Computed values

Bi2SSe2 [C2/m, No. 12], Sn substitutional on Bi, 1-in-14 replacement by r²SCAN => computed largest energy gap near the Fermi level 0.524 eV, computed energy of the lowest unoccupied state relative to the highest occupied state 0.000 eV
ordered Mg1.5Zn0.5GeO4 [R-3m, No. 166] by HSE06 (remark: doubtful: it includes the strain energy of another functional's geometry) => excess enthalpy over a mechanical mixture of Fd-3m Mg2GeO4 and Fd-3m Zn2GeO4 -2.586 meV/atom